[LDA on r2SCAN+rVV10 geometries] unsupported (011) nanosheet comprising 8 cationic layers of orthorhombic Pca21-Hf0.5Zr0.5O2, c as the polar axis, Hf layers alternating with Zr layers, 37 Å² surface cell with 2 H2O added to each side and 1 H⁺ removed from the positive side and placed on the negative side (remark: not checked against measurements; the bare film is only metastable): energy change per cell on H2O uptake, relative to the bare film (negative if favourable) = -8.015 eV
[one-shot HSE06 on r2SCAN+rVV10 orbitals and geometries] unsupported (011) nanosheet comprising 8 cationic layers of orthorhombic Pca21-ZrO2, polar c direction, ε_∥ = -3% (biaxial), each 36 Å² cell carrying 1 extra OH⁻ on its positive surface and 1 extra H⁺ on its negative surface (remark: not checked against measurements; the bare film is only metastable; it may have no barrier to the lower form; only metastable): reaction energy ΔE per +/− charge pair deposited on the surfaces of the adsorbate-free slab, with H2O as reactant (negative if downhill) = -4.021 eV
[LDA on r2SCAN+rVV10 geometries] unsupported (100) nanosheet comprising 6 cationic layers of antipolar Pbca-HfO2, indexed with a = 10.0 Å, b = 5.2 Å, c = 5.0 Å, coverage of 4 H2O per 26 Å² on each surface (remark: the same calculation in r2SCAN+rVV10 missed its lab check; the bare film is only metastable): ΔE per adsorbed H2O with respect to the clean film (negative when adsorption is favored) = -1.633 eV